DFT results

[HSE] V_O with added N near the a-HfO2/a-SiO2 interface, 5.5 Å into the amorphous HfO2 from interface 1 (remark: one site in one model; a metastable level; this method missed its lab check): transition level above valence band of amorphous HfO2 (+1/0) = 1.95 eV